{"compound": "dissociation step *CH3NCO → *CH3N + *CO on the (10-11) facet of Ru", "method": "rev-vdW-DF2", "remark": "not checked against measurements", "ΔrE for separately adsorbed species [eV]": -1.25}
{"compound": "dissociation step *Al(CH3)2Cl → *Al(CH3)Cl + *CH3 on the (110) facet of Mo", "method": "rev-vdW-DF2", "remark": "this method puts whole depositions too far uphill; a pose with a barely broken bond is lower", "ΔrE for separately adsorbed species [eV]": -0.19}
{"compound": "the reaction CH2OH* → CH2* + OH* on Ir(111)", "method": "RPBE//rev-vdW-DF2", "remark": "not checked against measurements", "ΔrE for separately adsorbed species [eV]": 0.18}
{"compound": "OH-terminated amorphous SiO2 (4.1 OH/nm²)", "system": "reaction O-H* + O-Mg(C5H5)* → (O)2Mg* + CpH (later ligand exchange; following O-H* + MgCp2 → O-Mg(C5H5)* + CpH; the grafted Mg is bonded to one O and one OH of the surface), 1.45 nm² simulation cell", "method": "rev-vdW-DF2//r²SCAN+rVV10", "remark": "not checked against measurements; one patch of a glass that a learned potential made", "reaction energy to the separated products [eV]": 1.31, "E_rxn to the isolated products, best site sampled [eV]": 1.35, "reaction energy ΔE before by-product desorption, products adsorbed [eV]": 0.09, "energy of desorption of the gaseous product [eV]": 1.22}
{"compound": "pristine Rh(111) surface", "system": "reaction MoO2Cl* → MoO2* + Cl* (further dissociation; following MoO2Cl2 → MoO2Cl* + Cl*; the grafted Mo is bonded to three Rh of the surface), 0.99 nm² simulation cell", "method": "r²SCAN+rVV10", "remark": "not checked against measurements; r2SCAN+rVV10's magnetism here may be an artefact", "ΔE_rxn [eV]": 0.49, "energy of reaction to the product, lowest-energy site found [eV]": 0.21}
{"compound": "clean (110) surface of tungsten", "system": "etch step O3(g) → 3 O (each on 3 W) (O3 breaking its O-O bond), in-plane supercell area: 1.13 nm2", "method": "RPBE//r²SCAN+rVV10", "remark": "not checked against measurements", "ΔE from the separated reactants to the product [eV]": -12.55}
{"compound": "Si(100)(2×1)-F, one F atop each dimer atom", "system": "etch step (*Ge)SiF3 + *Ge-F → *Ge + *Ge + SiF4(g) (SiF4 leaving, with a neighbour's F; once the site has reacted with 2 F2; Ge in place of three of the site's Si neighbours), in-plane supercell area: 1.18 nm2", "method": "RPBE//r²SCAN+rVV10", "remark": "not checked against measurements", "E_rxn to the adsorbed product state [eV]": -1.22}
{"compound": "bare Cu(111)", "system": "reaction Hhfac → hfac* + H* (by O-H scission; Hhfac = hexafluoroacetylacetone (enol)), 0.88 nm² cell", "method": "RPBE//r²SCAN+rVV10", "remark": "not checked against measurements", "ΔE_rxn (separated reactants → adsorbed products) [eV]": 0.81}